Simulation summary

Q: What does EAM (force field) give for PtCoCu6 in P4/mmm (+1.6% biaxial strain in the (001) plane)?
A: The energy relative to the unstrained cell is 2.261 meV/atom and the mean in-plane stress, positive in tension is 1.831 GPa.

Task: estimate the MACE-MPA-0 (machine-learned potential) result for trigonal In₂AlAs₂Sb in P-3m1, No. 164 (-1.5% biaxial strain in the (0001) plane, other dimensions held).
Answer: energy relative to the unstrained cell 4.542 meV/atom and mean in-plane stress, positive in tension -2.151 GPa

Task: estimate the MACE-MPA-0 (machine-learned potential) result for Mg3Nb6O11 in P-3m1 (-2.25% biaxial strain in the (0001) plane).
Answer: energy relative to the unstrained cell 11.00 meV/atom and mean in-plane stress, positive in tension -6.678 GPa

Task: estimate the PET-OMAD-S+D3(BJ) (machine-learned potential) result for triclinic C₂₀H₁₉NO₄ in P-1, No. 2 (-1.2% biaxial strain in the (010) plane).
Answer: energy relative to the unstrained cell 0.006 meV/atom and mean in-plane stress, positive in tension -0.040 GPa

Q: What does MACE-MPA-0 (machine-learned potential) give for Al8PAs3Sb4 in C2 (+1.5% uniaxial strain along [010])?
A: The energy relative to the unstrained cell is 0.990 meV/atom and the uniaxial stress, positive in tension is 0.831 GPa.

Task: estimate the r2SCAN+D4 result for β-indium monoselenide (-1% biaxial strain in the (0001) plane).
Answer: energy relative to the unstrained cell 1.703 meV/atom and mean in-plane stress, positive in tension -0.877 GPa

Q: What does SevenNet-l3i5 (machine-learned potential) give for corundum-type Mg₄Ta₂O₉ (+2% biaxial strain in the (11-20) plane)?
A: The energy relative to the unstrained cell is 6.977 meV/atom and the mean in-plane stress, positive in tension is 4.914 GPa.

Task: estimate the r2SCAN+D3(BJ) result for rhombohedral C₄Cl₃CoO₄Si in R3, No. 146 (+1.5% uniaxial strain along [11-20]).
Answer: energy relative to the unstrained cell 0.067 meV/atom and uniaxial stress, positive in tension 0.081 GPa